DFT results

Mg2IrCu3(0001) surface (R-3m); r²SCAN; r2SCAN E_ads(CH4, molecular): -0.10 eV
Pd11Se10 (P4/mmm), (100) surface; r²SCAN; r2SCAN E_ads(CH4, molecular): -0.11 eV
TiTa6Fe6 (R-3m), (0001) surface; r²SCAN; r2SCAN E_ads(CH4, molecular): -0.17 eV
ferroelectric barium aluminate(10-10) surface; r²SCAN; r2SCAN E_ads(CH4, molecular): -0.28 eV